Compound, System, Theory, Average effective coordination number of Al, Average bond length of Al [Å], Average effective coordination number of Si, Average bond length of Si [Å], Average effective coordination number of Sc, Average bond length of Sc [Å]
"Al₀.₇₅Sc₀.₂₅N (wurtzite), Si content 18.8% of cation sites, compensating cation vacancies 6.25% of cation sites", "stress-free, one quasi-random Al24Sc12Si9N48 cell", r2SCAN+rVV10, 3.9, 1.896, 3.8, 1.759, 4.1, 2.088